Calculated properties

- GePt2SiTi2 (R3m, no. 160), uniaxially strained by -2.25% along [0001], zero transverse strain: HSE06 hybrid DFT computed smallest direct gap 2.030 eV
- aluminium phosphide (AlP) (P42/mnm, no. 136), with the lattice vectors of AlAs: GW (G₀W₀@LDA) computed band gap 2.32 eV [experiment: unstrained AlP (zincblende, F-43m): band gap = 2.4 eV (indirect)]
- Ba4CuNaO6 (C2/m, no. 12): HSE06 hybrid DFT (remark: doubtful) electron effective mass 4.30 m_e
- BiO4Sc (Cmmm, no. 65): DFT (PBEsol) (remark: doubtful: the gap is so narrow that the bands may be inverted) electron effective mass 0.21 m_e
- AuSi (Immm, no. 71): MACE-MPA-0 (machine-learned potential) volume 18.9 Å³/atom
- CaPtPb2O6 (Cmmm), +4.5% uniaxial strain along [100], other dimensions held: DFT-LDA (remark: doubtful: the average over energy may be far from the value at the Fermi level itself, and can even change the other way) density of states within about 0.2 eV of the Fermi level 0.345 states/eV per atom
- wolframite-type MgWO4 (P2/c): HSE06 hybrid DFT computed band gap 4.86 eV [experiment: band gap = 4.06 eV (wolframite, direct, optical absorption)]
- AuCa4Cu (I422, no. 97): PET-MAD-S 1.6 (machine-learned potential) lowest optical phonon at the zone centre (negative if imaginary) -38.05 cm⁻¹
- MoSSe (Cm), +0.75% biaxial strain in the (100) plane: HSE06+D3(BJ) computed smallest direct gap 1.977 eV, energy relative to the unstrained cell 1.767 meV/atom, mean in-plane stress, positive in tension 2.111 GPa
- CuO2Y (C2/m, no. 12): HSE06 hybrid DFT lattice constant a 3.523 Å, lattice constant c 17.12 Å, density 4.995 g/cm³, mean distance to the nearest neighbour 1.939 Å, mean distance from Y to its 6 nearest neighbours 2.279 Å
- BaPbCu4O6 (C2/m): HSE06 hybrid DFT volume 14.4 Å³/atom
- Ga2N4SiZn (Pmm2, no. 25): DFT (PBEsol) (remark: without LO-TO splitting) highest zone-center phonon 861 cm-1